DFT results

DD-PBE0 on HSE06 geometries gives Lu on Hf's site next to interstitial Cu in monoclinic HfO2 (space group P21/c) (charge -1, spin 1/2, about C1 symmetry, nucleus: Cu with 4 O at 1.96 to 2.34 Å, 3 Hf at 2.59 to 2.74 Å and 1 Lu at 2.64 Å, part of the defect and with the most spin) (remark: not checked against measurements; this charge is never the stable one) a quadrupole coupling eQVzz/h of ⁶³Cu of -42.3 MHz.
PBEsol on HSE06 geometries predicts that the Cu interstitial paired with a Ca atom occupying an Al lattice site in corundum (Al₂O₃) (charge +1, spin 1/2, about C1 symmetry, nucleus: Cu with 6 O at 1.86 to 2.03 Å and 2 Al at 2.23 to 2.27 Å, part of the defect and with the most spin) (remark: not checked against measurements) has a quadrupole coupling eQVzz/h of ⁶³Cu of -89.0 MHz.
r2SCAN on HSE06 geometries gives the Cu interstitial paired with a C atom occupying an O lattice site in α-quartz SiO₂ (charge +2, spin 1/2, about C1 symmetry, nucleus: Cu with 2 O at 1.86 to 1.89 Å and 1 C at 2.11 Å, part of the defect, 2.11 Å from the atom with the most spin) (remark: not checked against measurements; may be spin-contaminated) a quadrupole coupling eQVzz/h of ⁶³Cu of 66.1 MHz.